Simulation summary

| compound | symmetry | case | theory | remark | WF [eV] |
|---|---|---|---|---|---|
| tetragonal CrCu8 | #139 | (001)-oriented surface, 3.6 Å film | hybrid DFT (HSE06) | doubtful | 4.4 |
| Y3Ag8 | C2/m | (100) surface, 9.1 Å film | HISS | - | 3.6 |
| tetragonal Zr4PtGa | #97 | (100)-oriented surface, 13.3 Å film | hybrid DFT (HSE06) | - | 3.2 |
| tetragonal Sr2IrN2 | #139 | (001)-oriented surface, 6.2 Å film | HSEsol | - | 1.3 |
| orthorhombic Co6Al5Ge | #65 | (010)-oriented surface, 18.0 Å film | BEEF-vdW | doubtful | 5.0 |
| Ti2MoPd | Fm-3m | (110) surface, 4.4 Å film | hybrid DFT (HSE06) | - | 4.3 |
| trigonal Mo3Co2NiSi3 | #156 | (11-20)-oriented surface, 5.7 Å film | DFT (r2SCAN) | - | 4.6 |
| tetragonal U2Fe2Sn | #127 | (100)-oriented surface, 7.2 Å film | DFT (PBEsol) | - | 3.3 |